At the r2SCAN on r2SCAN+rVV10 geometries level, the adsorbed product of the step O-H* + AlMe3 → O-AlMe2* + CH4 on amorphous Ta$_2$O$_5$ with 4.7 OH groups/nm² (coverage 0.79 per nm²) (remark: one small patch, and a learned potential made the glass; the surface is metastable, as it has a lower form; the product may have lower forms) shows an adsorption-induced vacuum level shift ΔE$_{vac}$ (relative to the surface without adsorbate) of 0.61 eV.